Computed values

OH-terminated amorphous SiO2 (4.1 OH nm⁻²), C atom (in C2H5Ga; bonded to 3 H and C) of the adsorbed product of the step O-H* + O-GaEt2* → (O)2GaEt* + C2H6 (earlier: GaEt3 binds at O-H and loses Et as C2H6), coverage = 0.69/nm2 by HSE06 ΔSCF on r2SCAN+rVV10 geometries (remark: its lab check passed, but had no case like this; one small patch, and a learned potential made the glass; the surface is metastable, as it has a lower form; the product may have lower forms) -> carbon 1s ionisation energy referred to the adsorbate-free surface's vacuum level after calibration against a single measured line 290.53 eV